First-principles data

| Compound | Case | Method | Remark | 0 K bond dissociation energy [eV] |
|---|---|---|---|---|
| the gas-phase dissociation GaH2(hmds) → GaH(hmds) + H | hmds: bis(trimethylsilyl)amido | ωB97M-V//ωB97X-D3(BJ) | not checked against measurements | 3.38 |
| the gas-phase dissociation Nb(iPr)Cl4 → NbCl4 + iPr | - | PBE0-D3(BJ)//ωB97X-D3(BJ) | not checked against measurements | 1.35 |
| gas-phase dissociation SbH(tBu)2 → Sb(tBu)2 + H | - | B2GP-PLYP-D3(BJ)//ωB97X-D3(BJ) | not checked against measurements | 2.76 |
| gas-phase dissociation GaCl2(hfac) → GaCl(hfac) + Cl | hfac: hexafluoroacetylacetonato | ωB97M-V//ωB97X-D3(BJ) | not checked against measurements | 4.38 |